Computed values

Within r²SCAN, the (110) surface of monoclinic SrAg3Ga2 (C2/m, #12) (8.2 Å film) is found to have a surface energy per unit area of 0.9 J m⁻².

Within LDA, the (10-11) surface of rhombohedral dibarium nitride (Ba2N) (R-3m, #166) (13.4 Å film) (remark: doubtful: it includes the strain energy of another functional's geometry) is found to have a surface energy per unit area of 0.3 J m⁻².

Within PET-MAD-S 1.6 (machine-learned potential), the (001) surface of V2Rh3 (Immm) (13.7 Å film) is found to have a surface energy per unit area of 2.2 J m⁻².

The (101) surface of tetragonal cesium hydrosulfide (CsHS) (I4/m, #87) (12.0 Å film) was studied in AM05 (remark: doubtful: it includes the strain energy of another functional's geometry), where its surface energy per unit area equals 0.2 J m⁻².

Within PBEsol, the (10-10) surface of hexagonal La3FeGa3Ge2 (P-62m, #189) (18.5 Å film) is found to have a surface energy per unit area of 1.0 J m⁻².

The (100) surface of monoclinic Cd2Zn3S5 (C2, #5) (17.6 Å film) was studied in PBEsol, where its surface energy per unit area equals 0.9 J m⁻².

The (100) surface of orthorhombic Sc2Pd2Ga (Immm, #71) (8.5 Å film) was studied in HSE06 (remark: doubtful: it includes the strain energy of another functional's geometry), where its surface energy per unit area equals 1.6 J m⁻².

The (010) surface of monoclinic Al2B2N3As (Cm, #8) (5.3 Å film) was studied in optB88-vdW (remark: doubtful: it includes the strain energy of another functional's geometry), where its surface energy per unit area equals 1.2 J m⁻².